First-principles data

Compound, Symmetry, Case, Method, Remark, Result
monoclinic SnGeSi4O12, #5, -, r²SCAN, doubtful, harmonic mean of the directional hole effective masses 2.998 m₀
triclinic Al3Ga2InAs6, #1, -, PBEsol, -, harmonic mean of the directional hole effective masses 0.125 m₀
orthorhombic ZnCd2MgS2O2, #38, -, PBE, -, "harmonic mean of the directional hole effective masses 0.448 m₀; Hill shear modulus 18.19 GPa; VRH-averaged elastic modulus E 50.17 GPa; largest normal-mode wavenumber at the simulation cell's Brillouin-zone center 523.0 1/cm; energy of mixing ΔE_mix (reference states: MgCd2ZnO4 and MgCd2ZnS4, both in space group Amm2) -2.188 meV atom⁻¹; Poisson's ratio ν_H in the Hill approximation 0.379"
monoclinic InAl5N2P4, #6, -, TPSS, -, harmonic mean of the directional hole effective masses 0.364 m₀
orthorhombic WSSe, #44, "two-dimensional structure, 2-layer-thick film", PBE+D3(BJ), -, harmonic mean of the directional hole effective masses 1.044 m₀
orthorhombic In2ScYN4, #25, -, PBE, doubtful, harmonic mean of the directional hole effective masses 0.690 m₀
MgCdHgTe3, Imm2, -, LDA+U, -, harmonic mean of the directional hole effective masses 0.150 m₀
monoclinic TeSe5, #5, -, GLLB-SC, doubtful, harmonic mean of the directional hole effective masses 0.200 m₀
rhombohedral Al2YLaO6, #155, -, LDA, doubtful, harmonic mean of the directional hole effective masses 0.982 m₀
triclinic Zn4Si3GeN8, #1, -, PBE+D3(BJ), -, harmonic mean of the directional hole effective masses 1.600 m₀
orthorhombic Sb2NbAsO10, #38, -, r²SCAN, -, harmonic mean of the directional hole effective masses 1.820 m₀
orthorhombic CoNaF4, #65, -, PBEsol, doubtful, harmonic mean of the directional hole effective masses 7.094 m₀; Hill shear modulus 21.59 GPa; VRH-averaged elastic modulus E 57.17 GPa; Poisson's ratio ν_H in the Hill approximation 0.324; polycrystalline longitudinal sound velocity 4.931 km/s; v_t (polycrystal) 2.514 km/s
rhombohedral TaCu3SeS3, #160, -, r2SCAN+rVV10, -, harmonic mean of the directional hole effective masses 0.744 m₀
monoclinic Ga3Te2Se, #12, -, LDA, -, harmonic mean of the directional hole effective masses 0.307 m₀
α-V2O5, #59, -, PBE+D3(BJ), -, harmonic mean of the directional hole effective masses 3.171 m₀
rhombohedral HgHfO3, #155, -, PBEsol, doubtful: the gap is so narrow that the bands may be inverted, harmonic mean of the directional hole effective masses 0.381 m₀
tetragonal SnCs2Cl2I4, #139, -, PBE, doubtful, harmonic mean of the directional hole effective masses 0.839 m₀
tetragonal Mg2SiGeP4, #82, -, GLLB-SC, -, harmonic mean of the directional hole effective masses 0.403 m₀
monoclinic PbZrLi4O6, #5, -, r²SCAN, doubtful, harmonic mean of the directional hole effective masses 3.010 m₀
2H-GaS, -, "two-dimensional structure, 2-layer-thick film", GLLB-SC, -, harmonic mean of the directional hole effective masses 3.350 m₀
rhombohedral Hg3B2O6, #167, -, PBE+D3(BJ), doubtful, harmonic mean of the directional hole effective masses 3.876 m₀
hexagonal MoSeTe, #186, -, LDA, -, harmonic mean of the directional hole effective masses 1.100 m₀
trigonal Al4In4Sc3YN12, #156, -, PBEsol, -, harmonic mean of the directional hole effective masses 0.710 m₀; Hill shear modulus 116.5 GPa; VRH-averaged elastic modulus E 294.1 GPa; C11 380.6 GPa; C12 135.8 GPa; C13 99.53 GPa
Ta2NbVO10, Pm, -, r²SCAN, -, harmonic mean of the directional hole effective masses 2.437 m₀